Q: What does GLLB-SC give for AuYNa2Cl6 (Fm-3m) (2 GPa) (remark: doubtful)?
A: The electron band mass is 0.53 m0.

Task: estimate the LDA result for PbSiN2 (P3m1) (+1% biaxial strain in the (0001) plane) (remark: doubtful).
Answer: electron band mass 0.63 m0